DFT results

amorphous InGaZnO4, O atom (bonded to 1 In, 1 Ga and 1 Zn; 2.84 Å from the defect) at an O vacancy (charge 0; the missing O was bonded to 3 In and 1 Zn; nearest metals In at 1.7 Å, Zn at 1.7 Å, In at 2.3 Å, In at 2.6 Å and Ga at 3.6 Å) / LAK on r2SCAN geometries (remark: such values missed their lab check; a learned potential made the glass) / ¹⁷O C_Q 4.79 MHz
surface reaction MoO2(C2H5)Br_ads → MoO2Br_ads + C2H5_ads over Mo(110) / rev-vdW-DF2 / Mo-C bond length in the transition state (breaking bond) 3.11 Å / imaginary frequency of the transition state (magnitude, rigid slab) 183 1/cm / net charge on the adsorbate at the saddle point (Bader partitioning) -2.39 e / ZPVE correction to the forward barrier height -0.09 eV
cubic Si in Fd-3m, No. 227, carbon interstitial at the extrinsic Frank partial, Burgers vector 1/3⟨111⟩, line along ⟨110⟩, fault plane (111), core structure: 5/7 ring, with every atom fourfold, one defect per 15.4 Å of line / r2SCAN / shortest bond length of C at the dislocation core in the 0 charge state 1.87 Å / q_Löwdin(C) at the dislocation core, defect charge q = 0 -0.91 e / distance of the lowest-energy site from the dislocation core centre, charge state 0 1.6 Å / excess Voronoi volume, in the undecorated dislocation core, of the lowest-energy site for defect charge 0 -4.4 %
amorphous HfO2 surface bearing 6.7 OH groups per nm², MoOF4 adsorbed, A = 1.19 nm² per cell / transition-state theory on r2SCAN+rVV10 (remark: not checked against measurements; includes a rearrangement of the surface; one patch of a glass that a learned potential made; the adsorbed molecule has a nearly broken bond) / molecular desorption activation energy from the local Arrhenius slope at 250 °C 2.28 eV / log10 of the pre-exponential for desorption of the adsorbed molecule without reaction, in s⁻¹, at 250 °C 17.9 / log10 of the rate coefficient for molecular desorption in s⁻¹ at 150 °C -9.2 / log10 of the rate coefficient for molecular desorption in s⁻¹ at 250 °C -4.0 / log10 of the rate coefficient for molecular desorption in s⁻¹ at 350 °C -0.5 / log10 of the rate coefficient for molecular desorption in s⁻¹ at 450 °C 2.0
α-cristobalite SiO2(101) with 4.9 Si-CH3 per nm², etch step (*O)3Si(CH3) + H2O(g) → (*O)3Si(OH) + CH4(g) (H2O replacing CH3), 1.63 nm² cell / RPBE//r2SCAN+rVV10 (remark: r2SCAN+rVV10 missed its lab check on barriers) / E_act (adsorbed reactants → TS) 2.31 eV / ΔE‡ measured from the separated reactants 2.42 eV / reverse activation barrier with respect to the adsorbed final state 3.52 eV / overall reaction barrier, taken as the greatest climb from any state to a later one on the energy profile including desorption 2.42 eV
W(110)-(2×1)-O (0.5 ML, threefold hollow sites), reaction Hf(NMe2)4 → C8H23HfN4* + H* (by C-H scission, on the surface's metal atoms; Hf(NMe2)4 = tetrakis(dimethylamido)hafnium), A = 1.13 nm² per cell / RPBE//r2SCAN+rVV10 (remark: not checked against measurements) / reaction energy with the products still adsorbed, referenced to the separated reactants 0.86 eV
4H-SiC, B interstitial, 4H polytype, charge +2, spin 1/2, about C3v symmetry, nucleus: Si with 4 C at 1.87 to 1.94 Å, 2.46 Å from the atom with the most spin, mean of 3 alike / PBEsol on HSE06 geometries (remark: the isotropic part lacks core polarization) / isotropic ²⁹Si hyperfine parameter A_iso -49.6 MHz / anisotropic part b of the silicon-29 hyperfine interaction (where A∥ = a + 2b) -1.57 MHz
alpha-Al2O3 in R-3c, No. 167, substitutional Gd impurity at the Al site, charge state 0, 1×10²⁰ defects per cm³ / r2SCAN + T-matrix and Boltzmann transport (remark: this method missed its lab check) / mean phonon-defect scattering rate τ⁻¹ at a frequency of 2 THz 5.4 ns⁻¹ / mean phonon-defect scattering rate τ⁻¹ at a frequency of 3 THz 310 ns⁻¹ / mean phonon-defect scattering rate τ⁻¹ at a frequency of 4 THz 410 ns⁻¹ / mean phonon-defect scattering rate τ⁻¹ at a frequency of 6 THz 130 ns⁻¹ / mean phonon-defect scattering rate τ⁻¹ at a frequency of 8 THz 150 ns⁻¹ / mean phonon-defect scattering rate τ⁻¹ at a frequency of 12 THz 180 ns⁻¹